Calculated properties

Within r2SCAN+rVV10, scandium and hydrogen co-doped monoclinic ZrO$_2$ (P21/c) with cation-site and anion-site dopant fractions of 6.25% and 3.12% respectively (stress-free, Zr$_{30}$Sc$_2$O$_{62}$H$_2$ SQS supercell, one configuration) (remark: not checked against measurements) is found to have a Hill bulk modulus, B$_H$ of 187 GPa and a Hill average of the shear modulus, μ$_H$ of 90 GPa.